Relaxed structures from a DFT study of these cases:
- the reaction Al* + DME(g) → Al(DME)* (DME = 1,2-dimethoxyethane) at the added Al atom (originally bonded to 5 F) on α-AlF3(01-12) with one added AlF3 unit
- the reaction Al(DME)* + 3 F* → AlF3(DME)(g) (DME = 1,2-dimethoxyethane) at the added Al atom (originally bonded to 5 F) on α-AlF3(01-12) with one added AlF3 unit
- the reaction Al* + 3 F* → AlF3(g) at the added Al atom (originally bonded to 5 F) on α-AlF3(01-12) with one added AlF3 unit
- the reaction Al* + 3 F* + DME(g) → AlF3(DME)(g) (DME = 1,2-dimethoxyethane) at the added Al atom (originally bonded to 5 F) on α-AlF3(01-12) with one added AlF3 unit
- the etch reaction AlF3(s) + DME(g) → AlF3(DME)(g) (DME = 1,2-dimethoxyethane) of bulk AlF3 (R-3c)
- the added Al atom (originally bonded to 5 F) carrying 1 DME (DME = 1,2-dimethoxyethane) on α-AlF3(01-12) with one added AlF3 unit

They can include metastable forms and reference structures, such as a clean host or a free molecule. Learned potentials proposed many of the starting structures, and made any amorphous part.

A slab (Al49C4F147H10O2), relaxed in r2SCAN+rVV10 with the first 56 atoms held:
212
Lattice="13.872 0 0 0.5614 13.8607 0 0 0 32.5" pbc="T T F"
F 6.68 0.451 6
F 13.616 0.451 6.001
F 3.353 3.916 6
F 10.285 3.914 6.001
F 6.958 7.379 6.001
F 13.898 7.383 6
F 3.633 10.847 6
F 10.57 10.849 6.001
F 1.965 0.369 7.363
F 8.901 0.369 7.363
F 3.991 1.794 7.396
F 10.927 1.794 7.397
F 5.574 3.834 7.363
F 12.509 3.834 7.362
F 0.663 5.26 7.395
F 7.6 5.259 7.396
F 2.246 7.3 7.363
F 9.181 7.299 7.362
F 4.272 8.725 7.396
F 11.207 8.725 7.395
F 5.854 10.765 7.363
F 12.791 10.765 7.363
F 0.944 12.19 7.396
F 7.88 12.19 7.396
Al 0.153 0.141 7.579
Al 7.089 0.141 7.579
Al 3.762 3.606 7.579
Al 10.697 3.606 7.58
Al 0.434 7.072 7.579
Al 7.37 7.071 7.579
Al 4.042 10.536 7.579
Al 10.978 10.537 7.579
Al 3.605 0.18 7.966
Al 10.541 0.18 7.967
Al 0.277 3.646 7.966
Al 7.214 3.645 7.967
Al 3.886 7.111 7.966
Al 10.822 7.111 7.965
Al 0.559 10.576 7.966
Al 7.494 10.576 7.966
F 6.93 1.913 8.076
F 13.866 1.913 8.076
F 2.002 3.298 8.083
F 8.938 3.297 8.086
F 3.603 5.378 8.076
F 10.539 5.378 8.075
F 5.611 6.763 8.085
F 12.546 6.763 8.082
F 7.211 8.843 8.075
F 14.147 8.843 8.077
F 2.283 10.227 8.084
F 9.219 10.228 8.083
F 3.883 12.308 8.076
F 10.819 12.308 8.077
F 5.891 13.693 8.084
F 12.827 13.693 8.084
F 11.078 3.345 9.421
F 4.13 3.353 9.449
F 0.813 6.802 9.416
F 7.749 6.807 9.424
F 4.422 10.251 9.416
F 11.351 10.271 9.424
F 8.039 13.729 9.415
F 1.069 13.759 9.466
F 3.284 0.619 9.599
F 10.248 0.608 9.619
F 6.903 4.075 9.614
F 13.846 4.058 9.617
F 3.572 7.523 9.619
F 10.502 7.538 9.613
F 7.177 11.001 9.614
F 14.115 10.991 9.616
F 5.467 0.595 10.838
F 4.568 12.393 10.826
F 0.67 2.012 10.948
F 7.615 2.017 10.871
F 2.138 4.059 10.916
F 9.068 4.077 10.865
F 4.275 5.476 10.931
F 11.208 5.493 10.882
F 5.735 7.526 10.874
F 12.666 7.538 10.873
F 0.944 8.939 10.867
F 7.879 8.951 10.886
F 2.411 10.98 10.877
F 9.341 10.998 10.881
F 11.49 12.415 10.887
F 12.4 0.605 10.958
Al 7.213 0.282 11.126
Al 10.816 3.749 11.135
Al 0.548 7.208 11.127
Al 7.485 7.208 11.137
Al 4.159 10.667 11.126
Al 11.097 10.679 11.139
Al 0.283 0.268 11.24
Al 3.886 3.729 11.198
Al 3.752 0.261 11.298
Al 0.414 3.747 11.348
Al 7.359 3.747 11.346
Al 10.955 7.22 11.348
Al 7.628 10.682 11.347
Al 10.681 0.288 11.36
Al 4.02 7.207 11.354
Al 0.693 10.666 11.353
F 3.51 2.009 11.619
F 10.417 2.056 11.614
F 5.619 3.404 11.611
F 12.526 3.435 11.61
F 7.105 5.511 11.619
F 14.026 5.519 11.59
F 2.265 6.893 11.618
F 9.201 6.896 11.618
F 3.777 8.974 11.615
F 10.7 8.98 11.614
F 12.807 10.342 11.612
F 5.876 10.354 11.615
F 7.379 12.445 11.613
F 14.317 12.411 11.625
F 2.586 13.775 11.597
F 9.481 13.82 11.603
F 6.896 0.751 12.87
F 3.622 4.15 12.945
F 10.507 4.228 12.873
F 7.172 7.687 12.875
F 14.103 7.664 12.867
F 3.853 11.144 12.873
F 10.778 11.138 12.88
F 0.057 0.659 12.983
F 4.788 13.753 12.986
F 11.009 0.01 13.078
F 7.788 3.469 13.057
F 0.778 3.557 13.062
F 4.424 6.98 13.076
F 11.335 6.959 13.077
F 1.081 10.336 13.063
F 8.009 10.42 13.076
F 4.323 2.072 14.237
F 2.217 0.668 14.281
F 5.777 4.13 14.33
F 1.24 12.464 14.316
F 11.194 2.171 14.411
F 7.892 5.633 14.393
F 2.396 7.593 14.415
F 9.323 7.603 14.445
F 11.462 9.089 14.441
F 12.929 11.031 14.426
F 5.991 11.059 14.418
F 8.138 12.559 14.425
Al 7.315 0.441 14.516
F 9.047 0.656 14.458
Al 10.905 3.899 14.519
F 12.643 4.171 14.482
F 0.941 5.634 14.491
Al 0.647 7.368 14.51
Al 7.582 7.361 14.518
F 4.549 9.087 14.482
Al 4.252 10.829 14.52
Al 11.188 10.832 14.529
Al 3.904 0.389 14.707
Al 4.054 3.818 14.655
Al 0.454 0.351 14.768
Al 10.84 0.409 14.914
Al 0.548 3.853 14.876
Al 7.487 3.888 14.886
Al 4.154 7.316 14.9
Al 11.087 7.343 14.917
Al 0.832 10.816 14.896
Al 7.76 10.808 14.906
F 12.572 0.055 15.035
F 0.18 2.124 15.02
F 2.33 3.503 15.04
F 5.671 0.105 15.101
F 7.16 2.081 15.132
F 9.282 3.571 15.107
F 3.84 5.539 15.082
F 10.753 5.55 15.13
F 5.963 7.027 15.115
F 12.89 7.039 15.096
F 0.526 8.997 15.136
F 7.438 9.01 15.128
F 2.65 10.501 15.124
F 9.552 10.499 15.105
F 4.146 12.503 15.148
F 11.038 12.462 15.152
F 0.934 0.141 16.381
F 3.674 0.942 16.412
F 4.411 3.337 16.385
F 10.551 0.84 16.502
F 0.346 4.225 16.519
F 7.196 4.327 16.47
F 3.851 7.654 16.517
F 10.822 7.731 16.517
F 0.549 11.158 16.503
F 7.447 11.218 16.495
H 2.21 5.535 17.514
Al 3.799 2.227 17.64
H 3.959 5.2 17.688
H 0.699 1.765 17.793
H 2.489 13.227 18.049
C 2.979 5.074 18.129
O 2.696 3.646 18.2
F 5.118 1.95 18.579
O 2.515 1.268 18.666
C 1.216 1.905 18.743
H 0.73 4.001 18.742
H 4.133 13.386 18.773
C 3.089 13.684 18.833
C 1.545 3.342 19.034
H 2.966 5.47 19.143
H 0.643 1.451 19.552
H 2.696 13.466 19.825
H 1.845 3.502 20.072

A slab (Al49C4F147H10O2), relaxed in r2SCAN+rVV10 with the first 56 atoms held:
212
Lattice="13.872 0 0 0.5614 13.8607 0 0 0 32.5" pbc="T T F"
F 6.68 0.451 6
F 13.616 0.451 6.001
F 3.353 3.916 6
F 10.285 3.914 6.001
F 6.958 7.379 6.001
F 13.898 7.383 6
F 3.633 10.847 6
F 10.57 10.849 6.001
F 1.965 0.369 7.363
F 8.901 0.369 7.363
F 3.991 1.794 7.396
F 10.927 1.794 7.397
F 5.574 3.834 7.363
F 12.509 3.834 7.362
F 0.663 5.26 7.395
F 7.6 5.259 7.396
F 2.246 7.3 7.363
F 9.181 7.299 7.362
F 4.272 8.725 7.396
F 11.207 8.725 7.395
F 5.854 10.765 7.363
F 12.791 10.765 7.363
F 0.944 12.19 7.396
F 7.88 12.19 7.396
Al 0.153 0.141 7.579
Al 7.089 0.141 7.579
Al 3.762 3.606 7.579
Al 10.697 3.606 7.58
Al 0.434 7.072 7.579
Al 7.37 7.071 7.579
Al 4.042 10.536 7.579
Al 10.978 10.537 7.579
Al 3.605 0.18 7.966
Al 10.541 0.18 7.967
Al 0.277 3.646 7.966
Al 7.214 3.645 7.967
Al 3.886 7.111 7.966
Al 10.822 7.111 7.965
Al 0.559 10.576 7.966
Al 7.494 10.576 7.966
F 6.93 1.913 8.076
F 13.866 1.913 8.076
F 2.002 3.298 8.083
F 8.938 3.297 8.086
F 3.603 5.378 8.076
F 10.539 5.378 8.075
F 5.611 6.763 8.085
F 12.546 6.763 8.082
F 7.211 8.843 8.075
F 14.147 8.843 8.077
F 2.283 10.227 8.084
F 9.219 10.228 8.083
F 3.883 12.308 8.076
F 10.819 12.308 8.077
F 5.891 13.693 8.084
F 12.827 13.693 8.084
F 11.078 3.345 9.422
F 4.134 3.351 9.443
F 0.813 6.802 9.416
F 7.75 6.806 9.423
F 4.422 10.254 9.418
F 11.351 10.271 9.423
F 8.038 13.729 9.415
F 1.069 13.761 9.468
F 3.287 0.615 9.602
F 10.249 0.608 9.619
F 6.903 4.077 9.613
F 13.844 4.056 9.617
F 3.571 7.525 9.618
F 10.502 7.537 9.613
F 7.176 11 9.614
F 14.116 10.99 9.616
F 5.468 0.595 10.842
F 4.57 12.393 10.835
F 0.671 2.012 10.95
F 7.615 2.018 10.87
F 2.137 4.059 10.907
F 9.068 4.078 10.865
F 4.277 5.478 10.921
F 11.208 5.492 10.884
F 5.735 7.526 10.873
F 12.667 7.539 10.875
F 0.945 8.938 10.869
F 7.879 8.95 10.885
F 2.411 10.982 10.879
F 9.34 10.996 10.878
F 11.489 12.415 10.886
F 12.401 0.606 10.961
Al 7.213 0.28 11.125
Al 10.817 3.748 11.136
Al 0.55 7.207 11.129
Al 7.485 7.208 11.135
Al 4.159 10.668 11.13
Al 11.096 10.679 11.139
Al 0.284 0.269 11.245
Al 3.886 3.73 11.184
Al 3.752 0.262 11.307
Al 0.414 3.746 11.35
Al 7.36 3.747 11.343
Al 10.956 7.22 11.348
Al 7.627 10.681 11.347
Al 10.682 0.288 11.36
Al 4.02 7.208 11.352
Al 0.693 10.666 11.354
F 3.511 2.014 11.616
F 10.415 2.056 11.613
F 5.618 3.406 11.608
F 12.526 3.435 11.612
F 7.106 5.51 11.62
F 14.027 5.518 11.588
F 2.267 6.891 11.619
F 9.201 6.895 11.617
F 3.777 8.974 11.616
F 10.699 8.98 11.614
F 12.806 10.341 11.611
F 5.876 10.352 11.616
F 7.38 12.444 11.613
F 14.315 12.41 11.625
F 2.587 13.775 11.6
F 9.481 13.82 11.601
F 6.898 0.751 12.869
F 3.616 4.163 12.925
F 10.508 4.227 12.875
F 7.168 7.682 12.873
F 14.108 7.658 12.871
F 3.855 11.14 12.88
F 10.772 11.137 12.877
F 0.063 0.659 12.987
F 4.784 13.761 12.998
F 11.006 0.008 13.078
F 7.794 3.471 13.055
F 0.776 3.562 13.065
F 4.421 6.985 13.077
F 11.339 6.96 13.076
F 1.085 10.333 13.061
F 8.005 10.416 13.076
F 4.329 2.08 14.233
F 2.224 0.679 14.296
F 5.782 4.142 14.309
F 1.239 12.464 14.306
F 11.188 2.171 14.407
F 7.896 5.632 14.419
F 2.395 7.592 14.437
F 9.323 7.606 14.425
F 11.463 9.089 14.447
F 12.925 11.035 14.399
F 5.988 11.054 14.426
F 8.137 12.554 14.423
Al 7.315 0.435 14.514
F 9.044 0.655 14.457
Al 10.906 3.897 14.521
F 12.643 4.169 14.503
F 0.935 5.632 14.497
Al 0.644 7.366 14.519
Al 7.584 7.364 14.514
F 4.54 9.088 14.501
Al 4.246 10.836 14.531
Al 11.188 10.833 14.526
Al 4.051 3.827 14.616
Al 3.904 0.398 14.732
Al 0.457 0.35 14.783
Al 10.84 0.407 14.915
Al 0.551 3.846 14.887
Al 7.488 3.882 14.876
Al 4.153 7.318 14.904
Al 11.084 7.344 14.914
Al 0.824 10.822 14.892
Al 7.76 10.806 14.908
F 12.57 0.055 15.034
F 0.181 2.123 15.019
F 2.34 3.509 15.032
F 5.676 0.105 15.102
F 7.155 2.081 15.125
F 9.279 3.572 15.114
F 3.841 5.539 15.076
F 10.746 5.55 15.125
F 5.966 7.024 15.112
F 12.883 7.04 15.103
F 0.521 8.999 15.13
F 7.439 9.006 15.131
F 2.643 10.509 15.133
F 9.552 10.496 15.1
F 4.148 12.509 15.159
F 11.036 12.461 15.153
F 4.439 3.374 16.344
F 0.938 0.115 16.38
F 3.723 0.968 16.441
F 10.542 0.845 16.5
F 0.373 4.218 16.532
F 7.176 4.29 16.475
F 3.881 7.625 16.534
F 10.794 7.724 16.513
F 0.508 11.156 16.493
F 7.455 11.21 16.498
Al 4.051 2.27 17.646
H 2.259 4.693 17.693
H 4.544 5.638 17.803
H 2.99 13.803 18.239
O 2.344 1.996 18.342
H 5.806 4.514 18.388
F 5.3 1.592 18.467
C 4.844 4.966 18.608
H 0.847 0.593 18.66
H 0.678 3.175 18.708
O 3.879 3.879 18.724
C 2.504 4.323 18.691
C 1.914 0.686 18.834
C 1.709 3.096 19.048
H 2.358 5.117 19.425
H 4.861 5.492 19.561
H 2.181 0.625 19.889
H 1.767 2.874 20.116

A slab (Al49C4F147H10O2), relaxed in r2SCAN+rVV10 with the first 56 atoms held:
212
Lattice="13.872 0 0 0.5614 13.8607 0 0 0 32.5" pbc="T T F"
F 6.68 0.451 6
F 13.616 0.451 6.001
F 3.353 3.916 6
F 10.285 3.914 6.001
F 6.958 7.379 6.001
F 13.898 7.383 6
F 3.633 10.847 6
F 10.57 10.849 6.001
F 1.965 0.369 7.363
F 8.901 0.369 7.363
F 3.991 1.794 7.396
F 10.927 1.794 7.397
F 5.574 3.834 7.363
F 12.509 3.834 7.362
F 0.663 5.26 7.395
F 7.6 5.259 7.396
F 2.246 7.3 7.363
F 9.181 7.299 7.362
F 4.272 8.725 7.396
F 11.207 8.725 7.395
F 5.854 10.765 7.363
F 12.791 10.765 7.363
F 0.944 12.19 7.396
F 7.88 12.19 7.396
Al 0.153 0.141 7.579
Al 7.089 0.141 7.579
Al 3.762 3.606 7.579
Al 10.697 3.606 7.58
Al 0.434 7.072 7.579
Al 7.37 7.071 7.579
Al 4.042 10.536 7.579
Al 10.978 10.537 7.579
Al 3.605 0.18 7.966
Al 10.541 0.18 7.967
Al 0.277 3.646 7.966
Al 7.214 3.645 7.967
Al 3.886 7.111 7.966
Al 10.822 7.111 7.965
Al 0.559 10.576 7.966
Al 7.494 10.576 7.966
F 6.93 1.913 8.076
F 13.866 1.913 8.076
F 2.002 3.298 8.083
F 8.938 3.297 8.086
F 3.603 5.378 8.076
F 10.539 5.378 8.075
F 5.611 6.763 8.085
F 12.546 6.763 8.082
F 7.211 8.843 8.075
F 14.147 8.843 8.077
F 2.283 10.227 8.084
F 9.219 10.228 8.083
F 3.883 12.308 8.076
F 10.819 12.308 8.077
F 5.891 13.693 8.084
F 12.827 13.693 8.084
F 11.078 3.345 9.421
F 4.131 3.353 9.449
F 0.814 6.802 9.415
F 7.749 6.807 9.424
F 4.422 10.251 9.416
F 11.351 10.271 9.424
F 8.04 13.729 9.414
F 1.069 13.76 9.469
F 3.281 0.62 9.598
F 10.248 0.609 9.619
F 6.903 4.075 9.614
F 13.846 4.058 9.616
F 3.572 7.523 9.619
F 10.501 7.539 9.613
F 7.178 11 9.615
F 14.116 10.991 9.616
F 5.467 0.594 10.833
F 4.567 12.393 10.824
F 7.615 2.018 10.872
F 2.138 4.06 10.915
F 9.067 4.076 10.866
F 4.275 5.476 10.93
F 11.207 5.492 10.88
F 5.735 7.526 10.875
F 12.666 7.538 10.871
F 0.945 8.94 10.868
F 7.879 8.951 10.888
F 2.411 10.981 10.879
F 9.341 10.997 10.882
F 11.49 12.414 10.885
F 12.401 0.606 10.959
F 0.67 2.012 10.95
Al 7.213 0.281 11.124
Al 10.815 3.748 11.136
Al 0.549 7.209 11.126
Al 7.485 7.208 11.137
Al 4.159 10.667 11.126
Al 11.097 10.678 11.139
Al 0.282 0.269 11.248
Al 3.887 3.729 11.197
Al 3.751 0.262 11.295
Al 0.414 3.747 11.346
Al 7.359 3.746 11.347
Al 10.955 7.219 11.347
Al 7.628 10.682 11.348
Al 10.683 0.288 11.359
Al 4.02 7.207 11.354
Al 0.693 10.667 11.355
F 3.511 2.01 11.619
F 10.417 2.056 11.614
F 5.618 3.404 11.612
F 12.526 3.437 11.611
F 7.105 5.511 11.62
F 14.026 5.52 11.589
F 2.265 6.894 11.619
F 9.201 6.895 11.618
F 3.777 8.975 11.616
F 10.7 8.98 11.614
F 12.807 10.341 11.613
F 5.876 10.355 11.616
F 7.379 12.445 11.613
F 14.316 12.411 11.627
F 2.587 13.775 11.599
F 9.481 13.82 11.602
F 6.891 0.75 12.866
F 3.625 4.152 12.945
F 10.506 4.23 12.872
F 7.171 7.683 12.876
F 14.102 7.668 12.865
F 3.855 11.145 12.873
F 10.779 11.138 12.88
F 0.058 0.655 12.993
F 4.788 13.753 12.982
F 11.018 0.005 13.074
F 7.783 3.471 13.061
F 0.78 3.554 13.058
F 4.423 6.981 13.077
F 11.338 6.957 13.075
F 1.08 10.34 13.066
F 8.008 10.421 13.078
F 4.327 2.076 14.236
F 2.218 0.669 14.284
F 5.777 4.127 14.346
F 1.233 12.466 14.33
F 9.047 0.657 14.425
F 11.196 2.172 14.401
F 7.891 5.631 14.41
F 2.396 7.594 14.42
F 9.324 7.601 14.438
F 11.462 9.088 14.437
F 12.927 11.033 14.436
F 5.991 11.057 14.423
F 8.141 12.557 14.432
Al 7.317 0.439 14.509
Al 10.906 3.899 14.517
F 12.643 4.174 14.482
F 0.943 5.634 14.465
Al 0.647 7.367 14.507
Al 7.583 7.36 14.519
F 4.548 9.086 14.486
Al 4.252 10.829 14.52
Al 11.187 10.832 14.53
Al 3.905 0.39 14.699
Al 4.052 3.818 14.653
Al 0.452 0.356 14.794
Al 10.835 0.411 14.906
Al 0.548 3.855 14.867
Al 7.49 3.882 14.893
Al 4.154 7.316 14.902
Al 11.088 7.342 14.913
Al 0.831 10.817 14.904
Al 7.761 10.806 14.91
F 0.178 2.132 15.022
F 2.33 3.502 15.038
F 5.672 0.103 15.091
F 12.565 0.062 15.05
F 7.165 2.075 15.133
F 9.284 3.568 15.107
F 3.84 5.539 15.081
F 10.752 5.549 15.129
F 5.963 7.028 15.116
F 12.891 7.036 15.096
F 0.525 8.996 15.132
F 7.44 9.008 15.13
F 2.651 10.503 15.126
F 9.552 10.495 15.105
F 4.147 12.505 15.149
F 11.032 12.464 15.15
F 0.938 0.141 16.396
F 3.692 0.946 16.402
F 4.387 3.34 16.398
F 10.516 0.844 16.489
F 0.368 4.261 16.505
F 7.194 4.311 16.479
F 3.855 7.647 16.522
F 10.82 7.73 16.513
F 0.547 11.14 16.515
F 7.446 11.214 16.498
H 2.348 5.4 17.395
Al 3.798 2.218 17.641
H 4.096 5.228 17.757
H 3.434 13.249 17.877
C 3.089 5.106 18.135
H 0.843 3.534 18.363
O 2.901 3.689 18.439
O 2.388 1.278 18.517
F 5.079 1.852 18.603
C 2.951 13.699 18.734
H 1.918 13.367 18.77
C 1.637 3.41 19.099
H 2.962 5.66 19.062
C 1.765 1.998 19.595
H 3.496 13.492 19.655
H 0.786 1.561 19.793
H 1.516 4.111 19.925
H 2.404 1.919 20.48
